Simulation summary

formula  space group  system  method  volume [Å³/atom]
Zr3Ge3Ta2C2  Fmmm  -  r2SCAN  16.7
tetragonal ordered CuIn0.5Al0.5Se2  I-4  (001)-plane biaxial strain: -0.75%  HSE06  23.2
orthorhombic Pd5Ni  Cmmm  -  PET-OMat-S (machine-learned potential)  14.6
KAuO  I4/mmm  -  PBEsol  21.3